HSE gives trirutile Ta2CoO6 (lattice parameters and atomic positions from r2SCAN+rVV10) (remark: on the structure from r²SCAN+rVV10, of the electrons alone, at long wavelengths) a refractive index of 2.20 and a birefringence of 0.0798.
PBE+D3 predicts that MnBaO3 (P63mc) (remark: of the electrons alone, at long wavelengths) has a refractive index of 2.41 and a birefringence of 0.805.